Simulation summary

| Crystal | Symmetry | Case | Theory | N K-edge energy at the first inflection point (full core hole) [eV] | Energy of the first absorption maximum at the nitrogen K edge in the full-core-hole (FCH) approximation [eV] | Full-core-hole (FCH) N 1s photoabsorption cross section at the lowest-energy peak [Mb] | Energy of the strongest N K-edge peak (full core hole) [eV] |
|---|---|---|---|---|---|---|---|
| vanadium gallium nitride (V3Ga2N) | P4132 | element: N, hole: whole | r2SCAN, with a whole hole | 397.7 | 399.7 | 2.215 | 399.7 |